{"formula": "BaCa2O3", "sg": "#164", "case": "(10-11) slab", "xc": "r²SCAN", "specific surface energy [J m⁻²]": 0.64}
{"formula": "Tb5Ag2Sb", "sg": "#33", "case": "(110) slab", "xc": "r2SCAN+rVV10", "specific surface energy [J m⁻²]": 1.21}
{"formula": "CaYAlSiO6", "sg": "Pc", "xc": "r²SCAN", "shear modulus [GPa]": 135, "modulus of elasticity in tension [GPa]": 337}
{"formula": "K2YHfAu4", "sg": "#123", "xc": "GGA-PBEsol", "bulk elastic modulus [GPa]": 45}
{"formula": "Rb2Bi2Hf3S10", "sg": "#84", "xc": "r2SCAN+rVV10", "density ρ [g cm⁻³]": 4.72, "energy above the lowest-energy combination of other phases [meV per atom]": 111, "E_coh [eV atom⁻¹]": 4.67}
{"formula": "Al3O4", "sg": "#11", "xc": "r2SCAN+rVV10", "net magnetic moment μ [μB per atom]": 0.00}
{"formula": "IrPO4", "sg": "#63", "case": "(111) slab", "xc": "r²SCAN", "work function [eV]": 7.00}
{"formula": "PaV2Si2C", "sg": "#139", "xc": "r²SCAN", "density ρ [g cm⁻³]": 7.31, "energy above the lowest-energy combination of other phases [meV per atom]": 336, "E_coh [eV atom⁻¹]": 5.79, "electronic DOS g(E_F) [per eV per atom]": 0.51}
{"formula": "Ga8B7N7Cl24", "sg": "#1", "xc": "HSE", "theoretical minimum direct energy gap [eV]": 3.98, "theoretical band gap including spin-orbit coupling [eV]": 3.54}
{"formula": "CuAl5O8", "sg": "P4332", "xc": "r²SCAN", "enthalpy of formation [eV atom⁻¹]": -2.91}
{"formula": "Li3La4CuO4Te4", "sg": "#111", "xc": "r²SCAN", "density ρ [g cm⁻³]": 5.92, "energy above the lowest-energy combination of other phases [meV per atom]": 2, "E_coh [eV atom⁻¹]": 5.21}
{"formula": "Sr6Ru5O18", "sg": "#143", "xc": "r²SCAN", "V/N [Å³ per atom]": 12.9}
{"formula": "RhPt6Ge", "sg": "#121", "xc": "r²SCAN", "V/N [Å³ per atom]": 15.1}
{"formula": "2H-YCuO2", "sg": "#194", "xc": "r2SCAN, over all directions", "electron band mass [mₑ]": 0.84}
{"formula": "Ti5AlPb2", "sg": "#123", "xc": "r²SCAN", "shear modulus [GPa]": 42, "modulus of elasticity in tension [GPa]": 108}
{"formula": "DyPaO4", "sg": "#141", "case": "(112) slab", "xc": "r²SCAN", "specific surface energy [J m⁻²]": 0.97}